| Formula | Space group | Case | Theory | Remark | Result |
|---|---|---|---|---|---|
| beta-Si3N4 | P6_3/m | nitrogen self-interstitial, net spin 0 μB at charge +1 and 1 μB at charge 0 | HSE06 | such values missed their lab check | emission linewidth at 0 K for electron capture by the +1 charge state 0.73 eV |
| monoclinic HfO2 | - | sulfur incorporated on the oxygen sublattice, on the O site with 3 Hf neighbours at a mean 2.08 Å, net spin 0 μB at charge 0 and 1 μB at charge -1 | r2SCAN | one charge would lose its carrier to a band; the host also self-traps holes; such values missed their lab check | luminescence band width at 0 K for capture of a hole by the defect with charge -1 0.44 eV |
| diamond cubic Si | - | vanadium at an interstitial site, net spin 4 μB at charge +1 and 5 μB at charge 0 | r2SCAN | the spin is unsure; this level is far from its measurements; such values missed their lab check | emission linewidth at 0 K for electron capture by the +1 charge state 0.06 eV; luminescence band width at 0 K for capture of a hole by the defect with charge 0 0.06 eV |
| hexagonal GaN | - | platinum at an interstitial site, net spin 1 μB at charge +1 and 0 μB at charge 0 | r2SCAN | such values missed their lab check | emission linewidth at 0 K for electron capture by the +1 charge state 0.39 eV |